Computed values

rev-vdW-DF2 predicts that RhCl(CO)2 adsorbed on Si-terminated MnP-type RhSi(011) (axes b < a < c) precovered with 3.8 N(CH3)2 per nm² (lateral cell area: 1.58 nm²) has a shortest bond from adsorbate Rh to surface Si of 2.34 Å, a shortest bond from adsorbate Rh to surface Rh of 2.65 Å, a shortest bond from adsorbate C to surface Rh of 2.04 Å, a shortest bond from adsorbate Cl to surface Si of 2.23 Å, a longest Rh-C bond length within the adsorbate of 2.00 Å and a longest C-O bond length within the adsorbate of 1.19 Å.